According to DFT (r2SCAN), hexagonal La3NiAl3Sn2 [P-62m, no. 189] has a mean imaginary dielectric constant ε₂ due to interband transitions at wavelengths of 800 to 2500 nm of 22.
According to DFT (r2SCAN), tetragonal Ti3Ni4Bi2Sb2 [I-42m, no. 121] has an electron effective mass in the ab plane of 1.9 mₑ and an effective electron mass in the c direction of 0.69 mₑ.
At the r2SCAN+rVV10 level, tetragonal AgInI4 [I-4, no. 82] shows a NN In–I separation of 2.74 Å and a NN Ag–I separation of 2.82 Å.
According to DFT (r2SCAN), Ti2Rh5Sn [Pbam] has a bulk resistivity times mean free path along the axis where the product is largest of 46.5 ×10⁻¹⁶ Ω m².